Simulation summary

| Formula | System | Method | Remark | Axial hyperfine parameter b of ⁹¹Zr (defined by A∥ = a + 2b) [MHz] |
|---|---|---|---|---|
| baddeleyite (zirconium dioxide) | Si_Zr–Sr_Zr complex, charge -1, spin 1/2, about C1 symmetry, nucleus: Zr with 7 O at 2.08 to 2.27 Å, 2.27 Å from the atom with the most spin | r2SCAN on HSE06 geometries | this charge is never the stable one; the isotropic part lacks core polarization; in a test radical the isotropic part was over 25% off the all-electron value | -0.38 |